Computed values

With HSEsol, we obtain for MgIn2O4 (space group P4122) an energy of formation of -2.02 eV per atom.
Calculations on the hafnium titanium aluminum boride HfTi2AlB8 (space group P6/mmm, hexagonal) with r²SCAN yield an energy of formation of -0.79 eV per atom.
Calculations on Zr4Mo3Re5 intermetallic (space group P-6m2, hexagonal) with r²SCAN yield an energy of formation of -0.30 eV per atom.
Calculations on the palladium bromide PdBr2 (space group Pnnm, orthorhombic) with r²SCAN yield an energy of formation of -0.41 eV per atom. As measured, it has a formation enthalpy of -104 kJ/mol (PdCl2 type).
With r²SCAN, we obtain for NaCaTiTaO6 (space group Pc, monoclinic) an energy of formation of -3.16 eV per atom.
Calculations on Cs2NaZrTeI5 (space group I4, tetragonal) with r²SCAN+rVV10 yield an energy of formation of -1.40 eV per atom.
With r²SCAN+U, we obtain for the nickel tantalum oxide NiTa2O6 (space group Pbcn, orthorhombic) an energy of formation of -2.79 eV per atom.
With r²SCAN+rVV10, we obtain for CoSn6IrF6 (space group R-3) an energy of formation of -1.64 eV per atom.